crystal  system  theory  remark  infrared intensity per cell for polarization perpendicular to the surface [km/mol]
a-SiO2 (4.1 OH/nm²)  band of the antisymmetric Si-O stretch of OH bonded to Si (mixed with the bend of OH bonded to Si; one mode per cell) at the reacting site after the step O-H* + SiMe3Cl → O-SiMe3* + HCl, cell covering 1.5 square nanometres  rev-vdW-DF2  not checked against measurements; one small patch, and a learned potential made the glass; the product may have lower forms  8.7